DFT results

With HSE06 (on a learned potential's structures, which DFT didn't relax again where its forces were small, with any size correction from that potential's own relaxations, and in HSE06's lattice), we obtain for rhombohedral scandium aluminate in R3c, #161 (ion: O, by: vacancy, directions: 1) an O vacancy migration barrier along the lowest-energy path (HSE06) of 0.55 eV. With r2SCAN+rVV10, we obtain for monoclinic Ti₂VO₆ in C2/m, #12 a modulus of rigidity (G) of 60 GPa and an elastic modulus of 164 GPa. Calculations on a (111) slab of tetragonal Zr₃Ta₂Ga₃C in P4/mmm, #123 with r2SCAN yield a surface energy γ of 1.60 J/m². With r2SCAN, we obtain for orthorhombic LiAlW₂N₄ in Pnnm, #58 a ρ_calc of 10.49 g/cm³, an energy relative to competing phases of -59 meV/atom and a cohesive energy of the solid of 6.07 eV per atom. With r2SCAN+rVV10, we obtain for monoclinic InGa₃Te₄ in P2/m, #10 a V/N of 32.5 A^3/atom. With the study of doping limits (r2SCAN, against HSE06's band edges), we obtain for monoclinic Tl₉GaTi₃O₁₂ in Pm, #6 an n-type doping limit (E_CBM − EF) of 0.88 eV. Calculations on tetragonal CsZr₂AlSiTe₂ in I4̄m2, #119 with r2SCAN+rVV10 yield a modulus of rigidity (G) of 41 GPa and an elastic modulus of 101 GPa. Calculations on Fe4Sb2O9 in Pbam with r2SCANh yield a V/N of 13.3 A^3/atom.